Q: What does r²SCAN give for BaCu2P2 [P4/nmm] (biaxially strained by +3% in the (001) plane, cell otherwise fixed)?
A: The mean distance to the nearest neighbour is 2.644 Å, the shortest distance from Cu to its first shell of neighbours is 2.435 Å and the longest distance from Cu to its first shell of neighbours is 2.718 Å.

Task: estimate the r²SCAN result for BaMg2LaFe [P4/mmm] (under biaxial strain of +1% in the (001) plane).
Answer: calculated band gap 0.0 eV

Q: What does r²SCAN give for MgZnHg4Se6 [Cm]?
A: The volume is 28 Å³/atom.

Q: What does PET-OMat-S (machine-learned potential) give for CoNi2Cu2Al5 [P4mm] (remark: without LO-TO splitting)?
A: The highest zone-center phonon frequency is 386 cm-1.